{"compound": "PuCl3", "space_group": "P63/m", "system": "neutral Pu vacancy, 24-atom cell", "method": "LDA+U", "remark": "doubtful", "mean density of states in a window of roughly ±0.4 eV centred on EF [states/eV per atom]": 0.597, "spin polarization P close to the Fermi level [%]": 56.03}
{"compound": "CaPtPdGa2", "space_group": "I-4m2", "system": "neutral Ca vacancy, 25-atom cell", "method": "PBEsol", "mean density of states in a window of roughly ±0.4 eV centred on EF [states/eV per atom]": 0.444}
{"compound": "Ta-V compound Ta₄V₉", "space_group": "R3̄m, rhombohedral", "system": "Mn_{V} defect (6-fold site), sublattice concentration 1/36", "method": "PBEsol", "mean density of states in a window of roughly ±0.4 eV centred on EF [states/eV per atom]": 1.112}
{"compound": "Sr-Mg-In compound Sr₂MgIn₂", "space_group": "P4/mbm, tetragonal", "system": "Sn_{In} defect, sublattice concentration 1/12", "method": "PBEsol", "mean density of states in a window of roughly ±0.4 eV centred on EF [states/eV per atom]": 0.829}
{"compound": "ThPt₄Ge₁₂ (thorium platinum germanide)", "space_group": "Im3̄, cubic", "system": "Thᵢ[0] defect, cell size N_atoms = 34", "method": "SCAN+rVV10", "mean density of states in a window of roughly ±0.4 eV centred on EF [states/eV per atom]": 0.348}
{"compound": "Sn₃GeSi₆", "space_group": "Cm, monoclinic", "system": "V_{Sn}[0] defect (site 3 of 3), cell size N_atoms = 30", "method": "PBEsol", "mean density of states in a window of roughly ±0.4 eV centred on EF [states/eV per atom]": 0.197}
{"compound": "Bi3Se4", "space_group": "R-3m", "system": "Al substituting for Bi (site 2 of 2), 1 in 12", "method": "vdW-DF3-opt1", "mean density of states in a window of roughly ±0.4 eV centred on EF [states/eV per atom]": 0.418}
{"compound": "Co2Pd2Ni5", "space_group": "C2/m", "method": "HISS", "remark": "doubtful: the cell isn't fully relaxed", "mean density of states in a window of roughly ±0.4 eV centred on EF [states/eV per atom]": 0.223, "spin polarization P close to the Fermi level [%]": -10.92, "largest local magnetic moment (spin contribution) [μ_B]": 2.018}
{"compound": "V₂TiHf₃Si₄Ge₂", "space_group": "Pmm2, orthorhombic", "method": "TM", "remark": "doubtful: the cell isn't fully relaxed", "mean density of states in a window of roughly ±0.4 eV centred on EF [states/eV per atom]": 0.681, "mixing energy relative to Ti₂VSi₂Ge and Hf₂VSi₂Ge in the Cmmm structure [meV/atom]": 8.820}
{"compound": "Hf3Zr3GaBi2", "space_group": "P-62m", "method": "SCAN", "mean density of states in a window of roughly ±0.4 eV centred on EF [states/eV per atom]": 0.400}
{"compound": "Ca-Y-Ag compound Ca₂YAg", "space_group": "P4mm, tetragonal", "method": "r2SCAN", "mean density of states in a window of roughly ±0.4 eV centred on EF [states/eV per atom]": 0.988}
{"compound": "Ca-Y-Ag-Al compound CaYAgAl", "space_group": "F4̄3m, cubic", "system": "Al_{Ag}[0] defect, cell size N_atoms = 32", "method": "r2SCAN-L", "mean density of states in a window of roughly ±0.4 eV centred on EF [states/eV per atom]": 0.522}
{"compound": "Sc-Rh-Sn compound Sc₅Rh₄Sn", "space_group": "P4/mmm, tetragonal", "method": "r2SCAN", "mean density of states in a window of roughly ±0.4 eV centred on EF [states/eV per atom]": 0.403}
{"compound": "NaAlSi (sodium aluminum silicide)", "space_group": "P4/nmm, tetragonal", "system": "Al_{Si}[0] defect, cell size N_atoms = 24", "method": "PBEsol", "remark": "doubtful", "mean density of states in a window of roughly ±0.4 eV centred on EF [states/eV per atom]": 0.185}
{"compound": "TiSn₂TaS₈ (titanium tin tantalum sulfide)", "system": "V_{S}[0] defect (next to 2 Sn and 1 Ti) in a sheet, cell size N_atoms = 36", "method": "TASK", "mean density of states in a window of roughly ±0.4 eV centred on EF [states/eV per atom]": 0.116}
{"compound": "Nb-Fe-Co compound Nb₂Fe₃Co", "space_group": "R3̄m, rhombohedral", "system": "Au_{Co} defect, sublattice concentration 1/4", "method": "r2SCAN+rVV10", "mean density of states in a window of roughly ±0.4 eV centred on EF [states/eV per atom]": 1.062, "spin polarization P close to the Fermi level [%]": 8.90, "net spin magnetic moment per cell [μ_B]": 34.95, "largest local magnetic moment (spin contribution) [μ_B]": 2.626}
{"compound": "NiSbAs", "space_group": "Pmn2₁, orthorhombic", "system": "Sb_{Ni}[0] defect, cell size N_atoms = 24", "method": "r2SCAN", "mean density of states in a window of roughly ±0.4 eV centred on EF [states/eV per atom]": 0.359}
{"compound": "Ti2SiAs3", "space_group": "P-4m2", "system": "neutral As vacancy (8-fold site), 48-atom cell", "method": "optB88-vdW", "mean density of states in a window of roughly ±0.4 eV centred on EF [states/eV per atom]": 0.372}
{"compound": "V-W compound V₅W₁₁", "space_group": "P4/mmm, tetragonal", "system": "Vac_{V}[0] defect (site 1 of 3), cell size N_atoms = 32", "method": "r2SCAN+SOC", "mean density of states in a window of roughly ±0.4 eV centred on EF [states/eV per atom]": 0.592}
{"compound": "Fe15PdB8", "space_group": "Imm2", "method": "HSEsol", "mean density of states in a window of roughly ±0.4 eV centred on EF [states/eV per atom]": 0.292, "spin polarization P close to the Fermi level [%]": -21.11, "largest local magnetic moment (spin contribution) [μ_B]": 2.905}
{"compound": "Ir-Rh-Co-Al compound IrRhCoAl₃", "space_group": "P4mm, tetragonal", "method": "vdW-DF-cx", "mean density of states in a window of roughly ±0.4 eV centred on EF [states/eV per atom]": 0.300, "spin polarization P close to the Fermi level [%]": 7.70, "largest local magnetic moment (spin contribution) [μ_B]": 0.295}
{"compound": "WGeSi", "space_group": "Fmm2, orthorhombic", "system": "As_{Si} defect (site 2 of 3), sublattice concentration 1/12", "method": "HSE06", "mean density of states in a window of roughly ±0.4 eV centred on EF [states/eV per atom]": 0.139}
{"compound": "Y-Ir-Pt-Al compound Y₂IrPt₃Al₄", "space_group": "P4̄m2, tetragonal", "system": "Pt_{Ir}[0] defect, cell size N_atoms = 40", "method": "LDA", "mean density of states in a window of roughly ±0.4 eV centred on EF [states/eV per atom]": 0.560}
{"compound": "CaC₆ (calcium carbide)", "space_group": "P6₃/mmc, hexagonal", "system": "V_{C}[0] defect, cell size N_atoms = 42", "method": "LDA", "mean density of states in a window of roughly ±0.4 eV centred on EF [states/eV per atom]": 0.215}
{"compound": "Ca₂RuNiGe₂ (calcium ruthenium nickel germanide)", "space_group": "P4̄m2, tetragonal", "method": "HSE06", "mean density of states in a window of roughly ±0.4 eV centred on EF [states/eV per atom]": 0.414}
{"compound": "NpS2", "space_group": "P4/nmm", "system": "Sb substituting for S (5-fold site), 12.5% Sb", "method": "rev-vdW-DF2", "mean density of states in a window of roughly ±0.4 eV centred on EF [states/eV per atom]": 1.961, "spin polarization P close to the Fermi level [%]": 81.23, "net spin magnetic moment per cell [μ_B]": 12.08, "largest local magnetic moment (spin contribution) [μ_B]": 3.463}
{"compound": "Zr5C4N", "space_group": "C2/m", "system": "Ge substituting for C (site 2 of 2), 1 in 12", "method": "HSE06", "mean density of states in a window of roughly ±0.4 eV centred on EF [states/eV per atom]": 0.149}
{"compound": "Mg-Ag-In compound Mg₂Ag₃In", "space_group": "Cmmm, orthorhombic", "method": "r2SCAN", "mean density of states in a window of roughly ±0.4 eV centred on EF [states/eV per atom]": 0.211}
{"compound": "Ta12FeOsRu2", "space_group": "Cm", "method": "r2SCAN", "mean density of states in a window of roughly ±0.4 eV centred on EF [states/eV per atom]": 0.585, "mixing energy relative to Ta₆FeRu and Ta₆OsRu in the C2/m structure [meV/atom]": 0.657}
{"compound": "Sc₇BCl₁₂", "space_group": "R3̄, rhombohedral", "method": "v2-sregTM", "mean density of states in a window of roughly ±0.4 eV centred on EF [states/eV per atom]": 0.459}
{"compound": "Ta-Ir-Al compound TaIr₁₇Al₅₄", "space_group": "R3m, rhombohedral", "method": "BLYP", "mean density of states in a window of roughly ±0.4 eV centred on EF [states/eV per atom]": 0.197}
{"compound": "Sc5SeS5", "space_group": "P-1", "method": "r2SCAN+SOC", "mean density of states in a window of roughly ±0.4 eV centred on EF [states/eV per atom]": 0.378}